Computed values

Calculations on CpH adsorbed on Ru(10-11) with rev-vdW-DF2 (remark: some starts fell apart, so it may be short-lived) yield a shortest bond from adsorbate C to surface Ru of 2.14 Å, a shortest bond from adsorbate H to surface Ru of 1.96 Å, a longest C-C bond length within the adsorbate of 1.52 Å and a C-H bond length within the adsorbate of 1.15 Å.